First-principles data

GGA-PBEsol run on BaCa₃CdTe₅ in Cm, #8 finished: avg. NN distance at the Cd site (6 neighbors) = 3.088 angstrom
GGA-PBEsol run on BaSrCdTeO₆ in Cm, #8 finished: avg. NN distance at the Cd site (6 neighbors) = 2.258 angstrom